DD-RSH-CAM run on rhombohedral TiBaO3, N(O) defect (remark: a further charge may be stable; this method missed its lab check) finished: highest thermodynamically stable charge state = 5 e, lowest stable charge state = -1 e
r²SCAN+rVV10 with HSE06 band edges run on orthorhombic GeSe, Sn(Se) defect (remark: a further charge may be stable; a charge may not be stable) finished: highest thermodynamically stable charge state = 4 e
DD-RSH-CAM run on rock-salt PbSe in #225, P(Pb) defect (remark: this method missed its lab check) finished: highest thermodynamically stable charge state = 1 e, lowest stable charge state = 0.00 e
DFT-HSE06 run on 1T-HfS2 in #164, Ti(i) defect (remark: a lower state may be missing; the guest may have taken a host atom's site; a further charge may be stable; this method missed its lab check) finished: highest thermodynamically stable charge state = 4 e
DFT-HSE06 run on ordered Sc0.125Al0.875N in #8, vanadium substitutional on Al, ordered alloy, Wyckoff position 2a, coordinated by 4 N at an average distance of 1.91 Å (remark: this method missed its lab check) finished: highest thermodynamically stable charge state = 2 e
DD-RSH-CAM run on ferroelectric orthorhombic ZrO2, Na(Zr) defect finished: highest thermodynamically stable charge state = 1 e, lowest stable charge state = -3 e
DD-RSH-CAM run on ordered Mg0.5Zn0.5O in #26, Be(Mg) defect, chemically ordered alloy finished: highest thermodynamically stable charge state = 2 e, lowest stable charge state = 0.00 e
DFT-HSE06 run on As2Se3 in #12, Nb(As) defect, 4i site, CN = 6 (Se), mean d = 2.68 Å (remark: this method missed its lab check) finished: highest thermodynamically stable charge state = 2 e
DFT-HSE06 run on zinc-blende AlP in F-43m, Cu on Al's site (remark: a charge may not be stable; this method missed its lab check) finished: highest thermodynamically stable charge state = 1 e
DD-RSH-CAM run on ordered In0.25Al0.75P in #215, Sn(Al) defect, chemically ordered alloy (remark: a further charge may be stable; this method missed its lab check) finished: highest thermodynamically stable charge state = 1 e, lowest stable charge state = 0.00 e
r²SCAN with HSE06 band edges run on ordered In0.5Al0.5P in #115, B(P) defect finished: highest thermodynamically stable charge state = 0.00 e, lowest stable charge state = -2 e
r²SCAN with HSE06 band edges run on trigonal YOF, Pt(i) defect (remark: a further charge may be stable; a lower state may be missing) finished: highest thermodynamically stable charge state = 4 e, lowest stable charge state = 0.00 e
DFT-HSE06 run on rhombohedral perovskite AlLaO3, W(La) defect finished: highest thermodynamically stable charge state = 3 e
DFT-HSE06 run on ordered AlSb0.75As0.25 in #215, Cr(Al) defect, chemically ordered alloy (remark: this method missed its lab check) finished: highest thermodynamically stable charge state = 0.00 e, lowest stable charge state = -1 e
r²SCAN with HSE06 band edges run on Zn4SeS3 in P-43m, Cu on Zn's site, an ordered alloy (remark: a further charge may be stable; this method missed its lab check) finished: highest thermodynamically stable charge state = 0.00 e, lowest stable charge state = -1 e
r²SCAN+rVV10 with HSE06 band edges run on ordered AlSb0.5As0.5 in #115, P(Al) defect, chemically ordered alloy finished: highest thermodynamically stable charge state = 2 e, lowest stable charge state = 0.00 e
DD-RSH-CAM run on cubic BAs, Ba(B) defect (remark: this method missed its lab check) finished: highest thermodynamically stable charge state = 1 e, lowest stable charge state = -1 e
DD-RSH-CAM run on ordered Ga0.875Al0.125As in #216, Fe(Ga) defect, ordered alloy, 24g, As×4 at 2.46 Å on average (remark: this method missed its lab check) finished: highest thermodynamically stable charge state = 0.00 e, lowest stable charge state = -1 e
DFT-HSE06 run on bixbyite Sc2O3, Au(i) defect (remark: a lower state may be missing; the carriers may be the host's own; a charge may not be stable; this method missed its lab check) finished: highest thermodynamically stable charge state = 5 e
r²SCAN with HSE06 band edges run on zircon (ZrSiO4), Cd(Zr) defect (remark: a further charge may be stable) finished: highest thermodynamically stable charge state = 0.00 e, lowest stable charge state = -2 e
DFT-HSE06 run on zinc-blende CdS in #216, Be(Cd) defect (remark: a charge may not be stable; a further charge may be stable) finished: highest thermodynamically stable charge state = 2 e, lowest stable charge state = 0.00 e
DFT-HSE06 run on tetragonal TiPbO3, Au(Ti) defect finished: highest thermodynamically stable charge state = 1 e, lowest stable charge state = -3 e
DD-RSH-CAM run on stibnite Sb2S3 in #62, Sc(Sb) defect, 4c site, 5-fold coordinated by sulfur, average site–S distance 2.70 Å (remark: a further charge may be stable) finished: highest thermodynamically stable charge state = 2 e, lowest stable charge state = -2 e
r²SCAN with HSE06 band edges run on ordered Ga0.25Al0.75P in #215, H(i) defect, chemically ordered alloy (remark: a lower state may be missing) finished: highest thermodynamically stable charge state = 1 e, lowest stable charge state = -1 e
DD-RSH-CAM run on ordered GeSe0.75S0.25 in #2, P(S) defect, chemically ordered alloy (remark: this method missed its lab check) finished: highest thermodynamically stable charge state = 0.00 e, lowest stable charge state = -1 e
DD-RSH-CAM run on Ga3AlP4 in P-43m, Al-site Bi, chemically ordered alloy finished: highest thermodynamically stable charge state = 2 e, lowest stable charge state = 0.00 e
r²SCAN+rVV10 with HSE06 band edges run on alpha-Bi2Se3, Ag(Bi) defect (remark: a further charge may be stable; this method missed its lab check) finished: highest thermodynamically stable charge state = 0.00 e, lowest stable charge state = -2 e
r²SCAN with HSE06 band edges run on ferroelectric orthorhombic HfO2, Fe(i) defect (remark: a lower state may be missing; the carriers may be the host's own; a charge may not be stable) finished: highest thermodynamically stable charge state = 5 e
dielectric-dependent range-separated hybrid r²SCAN run on Au_ad on free-standing ML TiS3 finished: q_max (stable charge states) = 1 e, most negative stable charge state = 0.00 e
r²SCAN with HSE06 band edges run on luzonite Ga0.75Al0.25As, Ta(Ga) defect, chemically ordered alloy (remark: a charge may not be stable) finished: highest thermodynamically stable charge state = 2 e
r²SCAN+rVV10 with HSE06 band edges run on ordered Mg0.5Zn0.5Se in #115, Sc(Zn) defect, chemically ordered alloy (remark: a further charge may be stable; this method missed its lab check) finished: highest thermodynamically stable charge state = 1 e, lowest stable charge state = 0.00 e
r²SCAN with HSE06 band edges run on ordered Hf0.5Zr0.5O2 in #65, Cu(Hf) defect (remark: a further charge may be stable; this method missed its lab check) finished: highest thermodynamically stable charge state = 0.00 e, lowest stable charge state = -3 e